Calculated properties

We ran DFT (r2SCAN) on Ti2Se3 (R-3c) and found that its states at the Fermi level is 0.21 per eV per atom.